Computed values

We ran DD-r2SCAN on Fe on Ti's site in anatase TiO2 (I41/amd) (in its lowest form at each charge) (remark: not checked against measurements) and found that its acceptor ionization energy (-1/0) is 1.26 eV, its pressure dependence of the (0/-1) level above EV, d(ET − EV)/dP is 19 meV/GPa and its ∂(E_CBM − ε(0/-1))/∂P is -20 meV/GPa. We ran r2SCAN on v_N–v_Si in β-silicon nitride (minimum-energy configuration at every charge state) (remark: not checked against measurements) and found that its acceptor ionization energy (-1/0) is 1.02 eV, its pressure dependence of the (0/-1) level above EV, d(ET − EV)/dP is -81 meV/GPa and its ∂(E_CBM − ε(0/-1))/∂P is 96 meV/GPa.